## ordered Hf0.5Zr0.5O2 in Pc, no. 7, Al–Sc complex (Al_Hf–Sc_Hf), polar orthorhombic phase, Hf and Zr in alternate (001) planes, charge -1, spin 1/2, about C1 symmetry, nucleus: Hf with 7 O at 2.05 to 2.25 Å, 3.65 Å from the atom with the most spin
DD-PBE0 on HSE06 geometries results
remark: this charge is never the stable one
spin-up minus spin-down electron count in the atom's Voronoi cell: -0.001 electrons

## 4H-SiC in P6_3mc, no. 186, complex formed by substitutional vanadium on the Si site and F at an interstitial site, 4H polytype, charge +1, spin 1/2, on the quasi-cubic site of Si, about C1 symmetry, nucleus: Si with 4 C at 1.87 to 1.89 Å, 3.22 Å from the atom with the most spin
r2SCAN on HSE06 geometries results
spin-up minus spin-down electron count in the atom's Voronoi cell: 0.003 electrons

## monoclinic HfO2 in P2_1/c, no. 14, Sr–W complex (Sr_Hf–W_Hf), charge -2, spin 1, about C1 symmetry, nucleus: Hf with 7 O at 2.06 to 2.26 Å, 3.4 Å from the atom with the most spin
HSE06 results
spin-up minus spin-down electron count in the atom's Voronoi cell: 0.004 electrons
d contribution to the site's PAW-sphere spin magnetisation: 0.003 electrons

## zinc-blende GaP in F-43m, Cr on Ga's site, charge 0, spin 3/2, about C3v symmetry, nucleus: P with 3 Ga at 2.35 to 2.38 Å and 1 Cr at 2.36 Å, 2.36 Å from the atom with the most spin, mean of 3 alike
HSE06 results
spin-up minus spin-down electron count in the atom's Voronoi cell: -0.114 electrons
PAW-sphere s spin population of the atom: -0.011 electrons
p-orbital spin population in the atom's PAW sphere: -0.093 electrons
d contribution to the site's PAW-sphere spin magnetisation: 0.012 electrons

## zircon-type HfSiO4, substitutional Fe on the Hf site, charge -1, spin 5/2, about D2d symmetry, nucleus: Si with 4 O at 1.62 to 1.63 Å, 3.56 Å from the atom with the most spin, mean of 4 alike
r2SCAN on HSE06 geometries results
spin-up minus spin-down electron count in the atom's Voronoi cell: 0.006 electrons

## beta-Si3N4, Rh at an interstitial site, charge +2, spin 1/2, about Ci symmetry, nucleus: Si with 4 N at 1.72 to 1.80 Å, 3.45 Å from the atom with the most spin, mean of 2 alike
HSE06 results
spin-up minus spin-down electron count in the atom's Voronoi cell: 0.000 electrons

## rutile SnO2, In–Nb complex (In_Sn–Nb_Sn), charge +1, spin 1/2, about Cs symmetry, nucleus: Sn with 6 O at 2.01 to 2.18 Å, 2.18 Å from the atom with the most spin
PBEsol on HSE06 geometries results
spin-up minus spin-down electron count in the atom's Voronoi cell: -0.005 electrons